DFT results

Bi8CuAl7(BO3)16 (space group P1) by r²SCAN -> shear modulus 20 GPa, Young's modulus (Y) 48 GPa
LaN2 (space group C2/c, monoclinic) by r²SCAN -> shear modulus 45 GPa, Young's modulus (Y) 119 GPa